When a C atom (in C5H7O2; bonded to O and 2 C; one of 2 alike) of reacted acetylacetone (enol) (split into C5H7O2 (on Zr) and H (on O)) on bare monoclinic ZrO2(-111) (coverage 0.75 per nm²) is calculated with r²SCAN+rVV10 (remark: other products may be lower), the d_C-O is 1.28 angstrom, the d_min(C–C) is 1.40 angstrom, the longest C–C bond is 1.50 angstrom and the vertical distance above the highest heavy atom of the adsorbate-free surface is 2.0 angstrom.
We ran DFT-HSE06 on Mg_Ti–V_O in anatase (titania) (in its lowest form at each charge) (remark: not checked against measurements) and found that its formation energy relative to the unstrained crystal at -1.5% hydrostatic volume strain, defect charge 0 is 86 meV, its formation energy relative to the unstrained crystal at +1.5% hydrostatic volume strain, defect charge 0 is -102 meV, its change in defect formation energy at -2% biaxial strain in the (001) plane for charge state 0 is 52 meV, its change in defect formation energy at +2% biaxial strain in the (001) plane for charge state 0 is -180 meV, its change in defect formation energy at -1% strain under uniaxial stress along [100] for charge state 0, most favorable orientation is -17 meV and its change in defect formation energy at +1% strain under uniaxial stress along [100] for charge state 0, most favorable orientation is -70 meV.
We ran DFT-HSE06 on an O vacancy decorated with 2 H near the interface of amorphous SiO2 on amorphous InGaZnO4 (model no. 2) (0.5 Å into the amorphous InGaZnO4 from interface 1) (remark: one site in one model; the glass itself may hold the carrier; the passivant doesn't stay bonded at the defect; a nearby site is lower; a lower state of another sort isn't counted; includes a wider rearrangement of the stack; an unsure charge correction; this method missed its lab check) and found that its E(+4/+2) − EV, with EV of amorphous InGaZnO4 is 2.13 eV.
We ran rev-vdW-DF2 on solid Mo(C5Me5)(CH2SiMe3)O2 (CH2SiMe3 has SMILES C[Si](C)(C)[CH2-]) (molecular crystal, space group Pnma, 4 formula units per primitive cell, hypothetical packing copied from the W analogue) and found that its average Mo–O bond length is 1.732 angstrom, its average Mo–C bond length is 2.392 angstrom, its closest approach of hydrogen atoms in different molecules is 2.08 angstrom, its shortest intermolecular d(C···H) is 2.65 angstrom, its shortest intermolecular d(O···H) is 2.55 angstrom and its shortest intermolecular d(Mo···C) is 3.99 angstrom.
When Zn/Si co-substituted wurtzite AlN with cation-site fractions of 8.33% Zn and 8.33% Si ((0001) film at -2% biaxial strain, one quasi-random Al40Zn4Si4N48 cell, uniform polarization reversal through the layered hexagonal structure) is calculated with DFT-PBEsol (remark: not checked against measurements), the switching barrier Eb is 569.4 meV per formula unit, the energy difference between the reversed and initial states at fixed dopant positions is 0.6 meV per formula unit and the ferroelectric polarization Ps along c, half of the total reversal 2P_s is 145.4 μC/cm².
When an isolated system of one neutral nitrogen atom and one neutral strontium atom (lowest electronic state found, relative to the separate atoms) is calculated with scalar-relativistic CCSD(T) (remark: not checked against measurements), the V(r = 0.15 Å) is 8888.6 eV, the V(r = 0.2 Å) is 5171.5 eV, the V(r = 0.25 Å) is 3353.4 eV, the V(r = 0.3 Å) is 2235.5 eV, the V(r = 0.35 Å) is 1529.5 eV and the V(r = 0.4 Å) is 1077.8 eV.
We ran r²SCAN+rVV10 on rutile-phase TiO2 containing 1 Al in place of Ti and 1 F in place of O per 8 formula units (lowest arrangement found, (001) film at -2% biaxial strain, space group Cm, the ideal rutile cell's axes a ≤ b) (remark: not checked against measurements) and found that its lattice constant a is 4.480 angstrom, its cell length b is 4.480 angstrom, its cell length c is 2.984 angstrom, its cell volume per formula unit is 29.94 Å^3 and its largest absolute difference between a cell angle and 90° is 0.9 degrees.
We ran transition-state theory on rev-vdW-DF2//r²SCAN+rVV10 on tetrakis(dimethylamido)molybdenum adsorbed on a full inhibitor layer of acetic acid (bound by AcOH + NH2* → C2H3O2* + NH3; 4.3 per nm²), less one molecule per cell, on amorphous Si3N4 with 4.3 NH2 and 4.3 NH per nm² (1.16 nm² cell, gas at 10 Pa) (remark: not checked against measurements; one patch of a glass that a learned potential made; the slab has a lower form; with estimated vibrations) and found that its log10(equilibrium coverage) of the molecularly adsorbed species at 250 °C, as a fraction of sites and with reactions neglected is -9.1.
When Mo-substituted orthorhombic Pca2_1 ZrO2 (Mo on 12.5% of cation sites) compensated by vacancies on 6.25% of cation sites (stress-free, one quasi-random Zr26Mo4O64 cell, uniform polarization reversal with oxygen crossing the cation planes, through Pbcm) is calculated with r²SCAN+rVV10 (remark: not checked against measurements), the switching barrier Eb is 137.2 meV per formula unit, the energy difference between the reversed and initial states at fixed dopant positions is -5.7 meV per formula unit and the ferroelectric polarization Ps along c, half of the total reversal 2P_s is 82.7 μC/cm².
We ran rev-vdW-DF2//r²SCAN+rVV10 on atomic F on the bare rutile GeO2(110) surface (coverage 0.93 per nm²) (remark: not checked against measurements; a self-trapped state could be lower; the gap nearly closes, so it's sensitive to the cell and method; depends on the slab's thickness) and found that its E_ads (negative for stable adsorption) is -2.67 eV and its energy of adsorption from half an isolated F2 molecule is -1.49 eV.
When polar orthorhombic (Pca21) HfO2 with Al on 6.25% of the cation sites and compensating vacancies on 1.56% of the O sites ((111) film at 0% biaxial strain, one quasi-random Hf30Al2O63 cell, uniform polarization reversal with oxygen crossing the cation planes, through Pbcm) is calculated with DFT (LDA) (remark: not checked against measurements), the switching barrier Eb is 151.9 meV per formula unit, the energy difference between the reversed and initial states at fixed dopant positions is 12.6 meV per formula unit and the ferroelectric polarization Ps along c, half of the total reversal 2P_s is 70.6 μC/cm².
We ran ωB97X-D3(BJ) on gaseous CCl3Br⁺ (doublet, in loosely held pieces, cation of: bromotrichloromethane) and found that its E_ZPE is 0.240 eV, its harmonic frequency of the softest vibrational mode is 44 cm-1 and its harmonic wavenumber of the highest-frequency mode is 1024 cm-1.